Simulation summary

1. orthorhombic PbAg2GeSe4 (space group I222): r²SCAN+rVV10 density 6.79 g/cm³, energy above competing phases 21 meV/atom, cohesive energy 3.36 eV/atom
2. Th2NCl2 (space group P-3m1): r²SCAN+rVV10 density 7.92 g/cm³, energy above competing phases 121 meV/atom, cohesive energy 6.06 eV/atom, states at Fermi level 0.57 per eV per atom
3. monoclinic TiScCsO4 (space group P2_1/m): r²SCAN+rVV10 energy of formation -3.25 eV per atom
4. tetragonal VBaLiS4 (space group I-4): PBE volume 26.2 Å³ per atom
5. V3O4F (space group Cc): r²SCAN+U largest atomic moment 1.48 μB, magnetisation 0.00 T, lead of parallel spins over the best other order -18 meV per magnetic atom
6. RbZr2HTe2 (space group P4/mmm): r²SCAN net moment 0.00 μB per atom
7. CuZnGaS3 (space group C2221): HSE06 calculated band gap 2.38 eV
8. BeMnAl2O6 (space group P-1): r²SCAN+U mean linear thermal expansion at 300 K in the full quasi-harmonic approximation by r2SCAN+U 6.1 10⁻⁶/K, share of the positive part of the expansion at 300 K that modes with a negative Grüneisen parameter cancel, by r2SCAN+U 0.0 %
9. rhombohedral magnesium indium selenide (space group R-3m): HSE06 calculated least direct gap 1.29 eV
10. tetragonal Ta2Zr4N3 (space group P4mm): r²SCAN net moment 0.00 μB per atom
11. CsPH2 (space group P21): derived from G0W0 with the Bethe-Salpeter equation (from r²SCAN) calculated mismatch between the optical gap and 3.1 eV 0.29 eV
12. trigonal MnNaTe2 (space group P312): r²SCAN largest atomic moment 4.38 μB, magnetisation 0.43 T, size of the spin polarisation at Fermi level 100 %, lead of parallel spins over the best other order 30 meV per magnetic atom
13. orthorhombic lithium cuprate (space group Immm): r²SCAN density 3.75 g/cm³, cohesive energy 4.10 eV/atom [experimental value: density = 3.68 g/cm³ (single crystal, X-ray diffraction)]
14. tetragonal KB5C (space group P4/nmm): PBE energy of formation -0.14 eV per atom
15. tetragonal NiMgSb (space group I4/mmm): r²SCAN+rVV10 net moment 0.00 μB per atom
16. monoclinic (C4H4N2)(C2I2) (space group C2/m): rev-vdW-DF2 calculated band gap 2.24 eV
17. KMoCl3 (space group C2/m): r²SCAN+U+rVV10 volume 27.2 Å³ per atom
18. orthorhombic CoVAs (space group Pnma): LDA density 8.53 g/cm³, states at Fermi level 1.13 per eV per atom
19. trigonal AuSbTe (space group P3m1): r²SCAN+rVV10 net moment 0.00 μB per atom
20. tetragonal In5AgSe8 (space group P-42m): r²SCAN energy of formation -0.65 eV per atom
21. Li2HgS2 (space group P-4m2): HSE06 calculated band gap 1.96 eV
22. tetragonal rubidium tetrafluoroaurate (space group I4/mcm): HSEsol calculated least direct gap 4.90 eV, density 5.27 g/cm³, energy above competing phases -120 meV/atom [experimental value: density = 5.25 g/cm³ (KBrF4 type, powder, X-ray density)]
23. marcasite iron(II) disulfide (space group Pnnm): HSE06 calculated least direct gap 2.92 eV
24. cubic GaIrTiMg (space group F-43m), start: r²SCAN: G0W0 from r²SCAN least direct gap by G0W0 from r2SCAN 1.56 eV, excess of the least direct gap over the band gap by G0W0 from r2SCAN 0.06 eV